First-principles data

| crystal | functional | remark | stretched Pt-C bond length in the TS geometry (bond breaking) [Å] | TS C···O distance (bond formation) [Å] | magnitude of the imaginary vibrational wavenumber at the saddle point, slab kept rigid [1/cm] | Q_ads^TS (Bader, net) [e] | zero-point energy correction to the forward activation energy [eV] |
|---|---|---|---|---|---|---|---|
| reaction Pt(Cp)* + O* → Pt* + cyclo[CH(O)CHCHCHCH]* on Pt(111) | rev-vdW-DF2 | the saddle is only one stage's, and another may be higher; a much lower path may exist; DFT didn't follow the whole path | 2.13 | 2.05 | 239 | -0.36 | -0.04 |